Computed values

Compound	Space group	Case	Method	DOS near E_F (about ±0.2 eV) [states/eV per atom]
YIn₆	-	thin film exposing the (100) face, about 10 Å thick, with Zn for the outermost In	DFT-r2SCAN	0.601
tetragonal MgPt₄Pd₄	I4/mmm, tetragonal	-	MVS	0.950